r²SCAN+D3 run on SbOCl2 in Cm finished: indirect exciton binding energy including ionic screening = 0.0497 eV, ground-state exciton binding energy including lattice screening = 0.0497 eV, radius of the lowest-energy exciton including ionic screening = 9.0 angstrom, ionic-screening reduction in Eb relative to its value with electronic screening only (lowest exciton, direct or indirect) = 71 %, ħω_ph at 90% of cumulative ionic screening = 40 meV